Computed values

Formula & Case & Theory & Remark & Result \\
\hline
NdZn(100) on SrTa$_2$O$_6$(001) & - & r²SCAN+rVV10 & this method failed a lab check: work of separation & work of separation W$_{sep}$ 1.77 J/m2 \\
CoSi contact to Ga$_2$AsSb(110) & - & r2SCAN & - & energy per unit interface area 1.58 J/m2 \\
Nb5Si3 on ZnO(0001) & - & r2SCAN & - & energy per unit interface area -0.09 J/m2 \\
Y$_2$Ti$_2$O$_7$(110)/MgTi$_2$O$_5$(001) stack & - & r²SCAN+rVV10 with HSE06 band edges & - & valence-band edge of Y$_2$Ti$_2$O$_7$ above that of MgTi$_2$O$_5$ 0.12 eV; conduction-band edge of Y$_2$Ti$_2$O$_7$ above that of MgTi$_2$O$_5$ 0.17 eV \\
monolayer phosphorene on WSi2(110) & - & r²SCAN+rVV10 with HSE06 band edges & this method failed a lab check: a barrier's change between two contacts, against spectra & n-type SBH 0.497 eV; p-type SBH 1.02 eV \\
Cu(001) on La2SiO5(100) (X1 oxyorthosilicate structure) & - & r²SCAN+rVV10 with HSE06 band edges & - & n-type SBH 2.43 eV \\
Au(001) in contact with Y$_2$SiO$_5$($\bar{1}$11) & - & r²SCAN+rVV10 with HSE06 band edges & - & n-type SBH 3.60 eV \\
Pd(111) in contact with Ca-terminated CaZrO$_3$(010) & - & r²SCAN+rVV10 & this method failed a lab check: a work of adhesion's change between two substrates & work of separation W$_{sep}$ 1.31 J/m2; adhesion energy W$_{ad}$ (capped at twice the metal's surface energy) 1.31 J/m2; contact angle (CA) 108 deg \\
O as an interstitial at the interface of Ge on Si(001) & 1.69×10¹⁴ per cm² & HSE06 & a nearly equal site gives another shift & ΔE$_{seg}$ (bulk Si → interface) -0.06 eV; ΔE$_{seg}$ (bulk Ge → interface) -1.68 eV; impurity energy in bulk germanium relative to bulk silicon 1.63 eV; shift in the band lineup of Ge with respect to Si 0.06 eV \\
largely disordered Ca on an amorphous ZrO$_2$ substrate, interfacial oxygen 2 nm⁻² & - & r²SCAN with HSE06 band edges & a learned potential made the glass; doubtful & p-type SBH 4.40 eV \\
P-3m1 Ag2F(01-11) on Pnma TiB(001) & - & r²SCAN+rVV10 & - & work of separation W$_{sep}$ 3.51 J/m2; d$_{min}$ (film–substrate) 1.97 angstrom; contact potential difference 0.94 eV \\
amorphous Tb$_2$O$_3$ in contact with WSe$_2$ monolayer & - & dielectric-dependent PBE0 & a learned potential made the glass; this method failed its lab check; 4f levels left out & calculated insulator band gap 5.158 eV \\
TaN(10$\bar{1}$0) (P$\bar{6}$m2) on Ca$_4$P$_2$O(001) & - & r²SCAN+rVV10 & this method failed a lab check: work of separation & work of separation W$_{sep}$ 1.20 J/m2 \\
Ni$_3$Mg on an amorphous ZrO$_2$ substrate & - & r2SCAN & a learned potential made the glass; this method failed a lab check: effective work function on HfO₂ & EWF 3.769 eV \\
ZrSiSe(001)/HfS$_2$(0001) & - & r²SCAN+rVV10 with HSE06 band edges & this method failed a lab check: a barrier's change between two metals on one substrate & n-type SBH 0.30 eV; p-type SBH 1.54 eV \\
AlF$_3$(01$\bar{1}$2) on SiO$_2$(001) (P4$_1$2$_1$2) & - & r²SCAN+rVV10 & - & d$_{min}$ (film–substrate) 1.67 angstrom; dipole potential step across the interface 1.02 eV \\